First-principles data

We ran HSE06 hybrid DFT on monoclinic Mn1 S3 Sn1 [P2₁/m, no. 11] (ferromagnetic (010) sheets with alternating magnetization) and found that its calculated band gap is 0.36 eV.
We ran DFT (PBEsol) on tetragonal Ag1 Au1 Pt6 [P4/mmm, no. 123] ((001)-plane biaxial strain: -1.5%) and found that its calculated band gap is 0.00 eV.
We ran rev-vdW-DF2 on rhombohedral Au1 Nb1 Pd2 [R3̄m, no. 166] and found that its calculated band gap is 0.00 eV.
When orthorhombic Cd1 O4 Sn1 Zn1 [Pmma, no. 51] (uniaxial [001] strain of -3%) is calculated with HSE06@PBE, the calculated band gap is 2.16 eV.